First-principles data

ScTiRu2 intermetallic [#225], spin-orbit: if heavy
functional: DFT (r2SCAN)
phonon-limited resistivity at room temperature along the most conductive direction (r2SCAN, with any spin-orbit correction): 5.88 μΩ cm
maximum-to-minimum directional resistivity ratio from r2SCAN with any spin-orbit coupling correction: 1.00
r2SCAN Ziman electron-phonon resistivity at 77 K, SOC-corrected where applicable: 0.73 μΩ cm
r2SCAN phonon-limited temperature coefficient of resistivity α at room temperature with any correction for spin-orbit coupling: 0.378 % per K
Drude momentum relaxation time of electrons at room temperature in r2SCAN, with any spin-orbit coupling correction included: 21.4 fs
bare plasma frequency from the r2SCAN functional, after any correction for spin-orbit effects: 6.23 eV

monazite-type SrCrO4, temperature: 300
functional: hybrid DFT (HSE06)
HSE06 κph(300 K) along the crystallographic c axis from the Peierls–Boltzmann equation: 1.24 W/mK

lanthanum gallium oxide La3Ga5O12 [#230]
functional: r2SCANh
theoretical smallest direct gap: 4.58 eV
theoretical Eg^SOC: 4.58 eV
crystal density: 6.31 g/cm^3
E_hull (compound itself excluded from the hull): 1 meV/atom

MgGa6Al5Nb3O24 [#8]
functional: r2SCANh
total magnetic moment per atom: 0.00 μB/atom

TiGe2O6(010) [#58]
functional: DFT (r2SCAN)
surface energy per unit area: 1.10 J/m^2

WTeSe [#164]
functional: r2SCAN+rVV10
shear modulus of elasticity: 35 GPa
Young's modulus E: 84 GPa

MoB2S4 [#156]
functional: r2SCAN+rVV10
formation enthalpy: -0.69 eV/atom

hafnium ruthenium phosphide HfRuP [#189]
functional: a calculation of the electrons' pair interaction (RPA screening on LDA's bands)
Coulomb parameter μ: 0.38